1. As1 Ta1 (space group I41md), In replacing Ta, 1 out of 18: hybrid DFT (HSE06) theoretical occupied-unoccupied gap 0.000 eV
2. ScIn2AlN4 (space group P2/m), C substituting for N (next to 2 Al, 3 In and 1 Sc), 1 in 16: DD-r²SCANH theoretical occupied-unoccupied gap 0.000 eV